Relaxed structures from a DFT study of these cases:
- the sublimation Cu2(C9H19N2O)2(s) → Cu2(C9H19N2O)2(g) (C9H19N2O has SMILES CCOC(=NC(C)C)[N-]C(C)C); molecular crystal
- the sublimation 1/2 Cu2(C9H19N2O)2(s) → CuC9H19N2O(g) (C9H19N2O has SMILES CCOC(=NC(C)C)[N-]C(C)C); molecular crystal
- gaseous Cu2(C9H19N2O)2 in the saturated vapor over solid Cu2(C9H19N2O)2 (C9H19N2O has SMILES CCOC(=NC(C)C)[N-]C(C)C); molecular crystal
- gaseous CuC9H19N2O in the saturated vapor over solid Cu2(C9H19N2O)2 (C9H19N2O has SMILES CCOC(=NC(C)C)[N-]C(C)C); molecular crystal
- gaseous Cu2(C9H19N2O)2 (C9H19N2O has SMILES CCOC(=NC(C)C)[N-]C(C)C)
- gaseous CuC9H19N2O, the monomer of Cu2(C9H19N2O)2 (C9H19N2O has SMILES CCOC(=NC(C)C)[N-]C(C)C)

They can include metastable forms, forms that only their symmetry keeps from distorting, and reference structures, such as a clean host or a free molecule. Many lattices were held, and may come from another functional.

A free molecule (9 C, 1 Cu, 19 H, 2 N and 1 O atoms), relaxed in rev-vdW-DF2:
32
pbc="F F F"
H 1.766 1.321 -2.904
H 3.256 1.562 -1.949
H 2.193 0.168 -1.614
H 1.703 -0.612 2.842
H 2.537 0.457 1.691
H 2.104 1.067 3.314
H -0.763 -0.207 3.424
H -0.352 1.466 3.914
H -1.623 1.173 2.692
H -0.169 -2.644 -2.697
H -1.532 -3.595 -2.036
H -1.852 -2.153 -3.034
H -3.302 -1.226 -1.098
H -2.549 -0.989 0.512
H -2.917 -2.636 -0.069
H 1.437 3.137 -1.188
H 1.932 2.012 0.101
H 0.479 1.934 1.614
H -0.485 -2.129 -0.273
Cu -1.291 0.633 -2.729
N -0.025 -0.006 0.883
O 0.053 1.719 -0.782
C -0.196 0.401 -0.321
N -0.658 -0.379 -1.344
C 2.207 1.231 -1.899
C 1.771 0.427 2.482
C -0.647 0.828 3.066
C -1.179 -2.579 -2.267
C -2.573 -1.635 -0.377
C 1.454 2.079 -0.889
C 0.406 0.88 1.952
C -1.186 -1.706 -1.018
